Calculated properties

clean alpha-Al2O3 (1-102), etch step *AlF2 + HF(g) → *AlF2-F + H (on 1 O), where F is shared with Al (HF splitting its H-F bond; once the site has reacted with 2 HF), 1.22 nm² surface cell; r2SCAN+rVV10 (remark: the saddle covers only a later part of the step; charges from the smooth valence density); Bader charge of the reacting Al atom at the transition state: 2.51 e; Bader charge of the reacting O atom at the transition state: -1.54 e; Bader charge of the reacting F atom at the transition state: -0.86 e; Bader charge of the reacting H atom at the transition state: 0.69 e